Simulation summary

* monoclinic HfO2 (space group #14), defect pair of a substitutional C impurity at the O site and H at an interstitial site, charge 0, spin 1/2, on the O site with 3 Hf at a mean 2.08 Å, about C1 symmetry, nucleus: O with 4 Hf at 2.16 to 2.28 Å, 2.88 Å from the atom with the most spin: PBEsol on HSE06 geometries (remark: this charge is never the stable one) a_iso(¹⁷O) -9.03 MHz, ¹⁷O axial hyperfine parameter b with A∥ = a + 2b -3.78 MHz, N↑ − N↓ in the atom's Voronoi cell 0.026 electrons
* uncovered (110) face of molybdenum, S atom (bonded to 3 O and C) of intact adsorbed MeSO3H, coverage 0.89 per nm²: r2SCAN on r2SCAN+rVV10 geometries (remark: at best metastable, as a reacted form is lower) ground-state Bader charge of S 3.11 e, S Bader charge (core-hole state, incl. hole charge) 2.14 e, Bader electrons gained by the adsorbate upon core-hole creation (overestimates the charge transfer) 0.64
* Ti2Ni-type Hf2Rh, r2SCAN structure: LAK + Boltzmann transport with a constant mean free path (remark: the same calculation in r2SCAN missed its lab check; the mean Hall coefficient's sign depends on the scattering that is assumed; may not be converged) low-field Hall coefficient R0 at T = 295 K 0.226 ×10⁻¹⁰ m³/C
* reaction Mo(N(CH3)2)2* → Mo(N(CH3)2)* + N(CH3)2* on Si-terminated Mo3Si(110): r2SCAN+rVV10//rev-vdW-DF2 (remark: the same calculation in rev-vdW-DF2 missed its lab check) barrier height from the adsorbed reactant to the transition state 0.77 eV
* otherwise H-passivated 4H-SiC(000-1), reaction SiH2Cl2(g) → SiHCl2* + H* (dissociative adsorption) at two neighbouring top atoms (bare C and bare C), 0.98 nm² cell: r2SCAN+rVV10 new Si-C bond length in the product 1.84 Å, new H-C bond length in the product 1.10 Å
* the aqueous cleavage of the Ge-O bond of Ge(OH)3-OSiH3 (a cluster model of SiGe's oxide) by HF, 3 further explicit waters, etchant at 1 mol/L, associative path: DLPNO-CCSD(T)/CBS//B3LYP-D4 plus ωB97M-V/SMD solvation (remark: this method missed its lab check; in ωB97M-V/SMD it lies below a neighboring minimum, so is no barrier from that side) ΔG(separated reactants → TS2) at 25 °C (H transfer) 37.7 kJ mol⁻¹
* gas-phase reaction Hf(OH) → Hf + OH: CCSD(T)//PBE0-D3(BJ) (remark: not checked against measurements; spin-orbit coupling is treated only roughly) bond dissociation enthalpy (BDE) at 298 K 541.2 kJ mol⁻¹
* gaseous ZrFCl2, name: dichlorofluorozirconium: PBE0-D3(BJ)//ωB97X-D3(BJ) (remark: not checked against measurements) ionization energy (adiabatic) 7.87 eV, vertical electron affinity 1.07 eV
* a-In–Ga–Zn–O with cation ratio In:Ga:Zn = 1:3:2, Ga atom (bonded to 4 O; 2.59 Å from the defect) at interstitial H (charge -1; as a hydroxyl; nearest metals Zn at 2.6 Å, Ga at 2.6 Å, Ga at 2.7 Å, In at 3.3 Å and In at 3.3 Å): HSE06 on r2SCAN geometries (remark: such values missed their lab check; a learned potential made the glass; metals trap two of the electrons, and in HSE06 such forms are almost never as stable as charge +1) ⁷¹Ga QCC (C_Q) 10.6 MHz
* the reaction SiBr3* → SiBr2* + Br* on Si/Ti-terminated C54-TiSi2(131) (axes a < b < c): rev-vdW-DF2 (remark: a reactant or product has no intact minimum; further bonds break past the saddle) breaking Br-Si bond distance at the TS 3.60 Å, TS imaginary mode frequency with a frozen slab (absolute value) 43 cm^-1, net atomic Bader charges summed over the adsorbate in the transition state -0.97 e, ΔE_ZPE‡ for the forward reaction -0.01 eV
* AlMe2Cl adsorbed on Pt(111), with a quarter layer of O in fcc hollows (2×2), coverage 0.94 per nm², intact: rev-vdW-DF2 (remark: not checked against measurements; at best metastable, as a reacted form is lower in r2SCAN+rVV10) adsorption energy relative to half a free dimethylaluminium chloride molecule, [AlMe2Cl]2 -1.02 eV
* (0001)-oriented β-Si3N4 covered by OH and NH species at respective areal densities of 6.0 and 6.0 per nm², etch step (*N)2(*NH)Si(OH) + HF(g) → (*N)2SiF(OH)···*NH2 (HF adding across the Si-N back bond (to *NH), with a neighbouring group of the surface as the proton's relay), 1.50 nm² cell: r2SCAN+rVV10 (remark: the surface is metastable, as it has a lower form) ZPE correction to Ea (adsorbed state → TS) 0.05 eV, ZPE(TS) − ZPE(separated reactants) 0.12 eV, ΔE_ZPE of adsorption into the pre-reaction state 0.07 eV, ZPE correction to ΔE_rxn (product relative to separated reactants) 0.13 eV
* *Ru(CH2CHCHCH2) + *O → *Ru(CH2CHCHCH) + *OH on Ru(10-11): RPBE//rev-vdW-DF2 activation energy relative to the separately adsorbed reactants 1.45 eV
* CsCl-structured RhAl(110) dosed with 6.0 N atoms per nm² at random positions and annealed, mean of 2 samples, 100 Å² surface cell: r2SCAN (remark: not checked against measurements; a wider cell would probably scatter more; some of the deposited atoms didn't stay) fraction of reflected electrons with conserved in-plane wavevector 0.56, fraction of electrons reflected into a different band 0.27
* single O atom inserted into amorphous Ta75Si25, mean over cells, without zero-point energy: r2SCAN (remark: not checked against measurements; for H in metallic glasses such barriers are mostly above the measured ones; a learned potential made the glass) activation energy for permeation per atom relative to triplet O2 gas -2.03 eV
* polar orthorhombic ZrO2 with Si substituting for 6.25% of the cations, (001) film at -1% biaxial strain, one quasi-random Zr30Si2O64 cell, single domain, axis 1 the long one and 3 along the polarization as counted from fluorite: PBEsol (remark: not checked against measurements) e33 -1.28 C/m², e31 -1.33 C/m², e32 -1.68 C/m², e15 -0.23 C/m², e24 1.00 C/m²
* HfN (space group Fm-3m), W migration by the vacancy mechanism, on Hf's site, paired with a vacancy of Hf: r2SCAN tungsten Bader net charge in the minimum-energy state 1.22 e, magnetic moment of the tungsten atom in the minimum-energy configuration 0.0 μ_B, relaxation volume in the lowest-energy state -5.7 Å3, d_min(W-N) in the lowest-energy configuration 2.25 Å
* a-In–Ga–Zn–O with cation ratio In:Ga:Zn = 4:2:3, In atom (bonded to 5 O; 3.26 Å from the defect) at an O vacancy holding two H (charge 0; as two H on metals; the missing O was bonded to 3 In; nearest metals In at 1.9 Å, In at 2.2 Å, In at 2.3 Å, Zn at 2.9 Å and Zn at 3.2 Å): LAK on r2SCAN geometries (remark: such values missed their lab check, which had only other elements; a learned potential made the glass) QCC C_Q for In-115 -86 MHz
* single Ar atom on freestanding pristine 1L h-BN: r2SCAN+rVV10 (remark: r2SCAN+rVV10 missed its lab check on the few such cases measured; bonds of the sheet break open) ΔE (free gas → permeation TS) 13.51 eV, activation energy for permeation from the physisorbed state 13.61 eV
* bare Ru(0001) surface relative to amorphous TiO2 with 4.1 OH nm⁻², initial uptake of tricarbonyl(trimethylenemethane)ruthenium after the inhibitor acetic acid (100 Pa; a full layer wherever it stays), precursor at 10 Pa: transition-state theory on r2SCAN+rVV10 (no better than guessing on published processes) (remark: this method missed its lab check on sticking probabilities; first steps on ideal surfaces, not a film's selectivity; one patch of a glass that a learned potential made; this approach missed its lab check on selectivity; uptake on Ru(0001) is rough; uptake on TiO2 may be too high) log10(R_Ru(0001)/R_TiO2) for uptake at 150 °C -9.7, log10(R_Ru(0001)/R_TiO2) for uptake at 250 °C -7.9, log10(R_Ru(0001)/R_TiO2) for uptake at 350 °C -6.7
* a-InGaZnO4 cooled at a rate of 3 × 10¹² K/s, In atom (bonded to 6 O at 2.09 to 2.40 Å), defect-free, quenched sample 3: r2SCAN (remark: such values missed their lab check, which had only other elements; a learned potential made the glass) QCC C_Q for In-115 198 MHz, electric-field-gradient (EFG) asymmetry η 0.73
* tmeda adsorbed on Al/Co-terminated CoAl(110), tmeda: tetramethylethylenediamine: r2SCAN+rVV10//rev-vdW-DF2 (remark: the same calculation in rev-vdW-DF2 missed its lab check; the slab's lower magnetic state isn't used) energy of adsorption (negative = exothermic) -1.40 eV, formation energy relative to CH4(g), NH3(g) and H2(g) 5.08 eV
* atomic C adlayer on Al-terminated NiAl(100), 1.0 nm² cell: rev-vdW-DF2 (remark: the surface itself rearranges; at best metastable in rev-vdW-DF2) WF at 10.0 per nm² 4.29 eV, Bader net charge per adsorbed species (mean) at 10.0/nm² -2.54 e
* dissociation of an isolated CHI molecule into CI and H⁻ upon capture of a free electron: B2GP-PLYP-D3(BJ)//ωB97X-D3(BJ) (remark: not checked against measurements; a ground state's spin is unsure) 0 K thermochemical threshold energy 2.87 eV
* the gas-phase reaction SiH(NMe2)3 + HF → SiF(NMe2)3 + H2: ωB97M-V//PBE0-D3(BJ) 298 K reaction enthalpy -155.0 kJ mol⁻¹, Gibbs free energy of reaction at 298 K and 1 bar -149 kJ mol⁻¹, Gibbs free energy of reaction at 500 K and 1 bar -145 kJ mol⁻¹, Gibbs free energy of reaction at 700 K and 1 bar -142 kJ mol⁻¹
* glassy Si4O5N2, reaction Si-N + NH3 → Si-NH2 + H-N of one molecule with one Si-N bond, at one 1.81 Å bond picked for a low transition state, with the attacked Si bonded to 2 O and 2 N, and the leaving N to 3 Si at angles of 86° and 150° to the bond, with the molecule beside it, before it reacts: r2SCAN+rVV10 (remark: a learned potential made the glass; other bonds change too) Bader charge on the attacked Si atom 3.17 e, net atomic charge of the leaving N from Bader analysis -2.30 e, net Bader charge on the reacting molecule's N -1.32 e, Bader charge on the transferred H atom 0.46 e
* bcc W Σ3[1-10](441)/(225) ATGB: RPBE (remark: the same calculation in r2SCAN missed its lab check) γGB 2.087 J/m^2
* reaction AsF2Br(g) + e⁻ → AsF2⁺(g) + Br⁻(g) + e⁻: ωB97M-V//ωB97X-D3(BJ) (remark: not checked against measurements) 0 K thermochemical threshold energy 8.56 eV
* α-Al2O3 (space group R-3c), C on Al's site next to Zn on Al's site, charge +2, C1 symmetry: HSE06 at r2SCAN's lattice interatomic distance d_C–O from the defect C, averaged over 3 adjacent O atoms 1.290 Å
* N on Se's site in free-standing monolayer WSe2 (2H) under 2% biaxial tension: HSE06 (remark: such sites, shapes and spins missed their lab check) total magnetic moment (spin only) in charge state +1 0.0 μ_B, N–W bond length to the nearest neighbor (q = +1) 1.98 Å, net Bader charge of N in the +1 charge state -1.29 e, total magnetic moment (spin only) in charge state 0 1 μ_B, N–W bond length to the nearest neighbor (q = 0) 2.00 Å, net Bader charge of N in the 0 charge state -1.29 e
* the gas-phase protolysis Ru(EtCp)2 + HCl → Ru(EtCp)Cl + EtCpH, EtCpH: 1-ethylcyclopentadiene: ωB97X-D3(BJ) ΔrS(298 K, 1 bar) 74.9 J/(mol K), zero-point energy difference (products minus reactants) 6.3 kJ mol⁻¹
* amorphous In-Zn oxide (In:Zn = 2:1), Zn atom (neighbours O at 1.86, 1.98, 2.03 and 2.15 Å; H at 1.75 Å; nearest metal Zn at 3.04 Å; 1.75 Å from the defect) at interstitial H (charge 0; as H on metal; nearest metals Zn at 1.7 Å, In at 2.1 Å, Zn at 3.0 Å, Zn at 3.3 Å and In at 3.4 Å): LAK on r2SCAN geometries (remark: a learned potential made the glass; the structure isn't a minimum in HSE06; this form is never the stable one in HSE06) integrated s spin density within the atom's PAW sphere -0.018 electrons, p contribution to the atom's net spin in its projector augmented-wave (PAW) sphere -0.003 electrons, local d spin magnetization in the PAW sphere 0.098 electrons